DFT results

## amorphous InGaZnO4 of low density (5.53 g/cm³), In atom (bonded to 5 O; 3.54 Å from the defect) at an O vacancy holding one H (charge -1; as H on metal; the missing O was bonded to 1 In and 2 Ga; nearest metals Ga at 1.6 Å, In at 2.1 Å, Ga at 2.5 Å, Zn at 3.4 Å and In at 3.5 Å)
LAK on r2SCAN geometries results
remark: such values missed their lab check, which had only other elements; a learned potential made the glass; metals trap two of the electrons, and in HSE06 such forms are almost never as stable as charge +1; includes a lasting rearrangement of the glass
¹¹⁵In NQCC (C_Q): -135 MHz